First-principles data

According to PBEsol, Zn3SiGe2C3S3 (P31m) has an ε(0) of 11.4.

At the PBEsol level, the (010) surface of BaPtAuBiSb (P21/m) (4.8 Å film) shows a γ_surf of 0.59 J/m².

According to OFR2, tungsten-site hafnium (next to 4 Ta and 4 W) in Ta2W5 (R-3m) (1 in every 20 substituted) (remark: doubtful: it includes the strain energy of another functional's geometry) has a substitution energy of 0.65 eV.

According to r²SCAN, a neutral vacancy on the gallium sublattice (site 5 of 5) in InGa5As5Sb (Pm) (24-atom supercell, referenced to the pure elements) (remark: doubtful) has a ΔEf of 2.52 eV.